MACE-MPA-0 (machine-learned potential) gives CsAgCdO2 (C2/m) (remark: without LO-TO splitting) a highest-frequency Γ mode without LO–TO splitting of 452 cm^-1.
GGA-PBEsol predicts that Ti3WPd2 (Cmmm) (4.5 GPa) (remark: without LO-TO splitting) has a highest-frequency Γ mode without LO–TO splitting of 272 cm^-1.
PET-OMat-S (machine-learned potential) gives ordered In0.75Ga0.25Sb0.25As0.75 (Amm2) (remark: without LO-TO splitting) a highest-frequency Γ mode without LO–TO splitting of 218 cm^-1.
r²SCAN predicts that ScZn2GaAl (Imm2) (constrained to the LaZn2GaAl lattice) (remark: without LO-TO splitting) has a highest-frequency Γ mode without LO–TO splitting of 243 cm^-1.
HSE predicts that ordered In0.2Ga0.4Al0.4As (I-4m2) (remark: without LO-TO splitting) has a highest-frequency Γ mode without LO–TO splitting of 385 cm^-1.
GGA-PBEsol predicts that Ta2WCN2 (Cm) (remark: without LO-TO splitting) has a highest-frequency Γ mode without LO–TO splitting of 701 cm^-1.
PET-OMat-S (machine-learned potential) predicts that Ca6SnSe2S6 (Fm-3m) (remark: without LO-TO splitting) has a highest-frequency Γ mode without LO–TO splitting of 285 cm^-1.
HSE gives Rb2NaCaF6 (Fm-3m) (at 9 GPa) (remark: without LO-TO splitting) a highest-frequency Γ mode without LO–TO splitting of 510 cm^-1.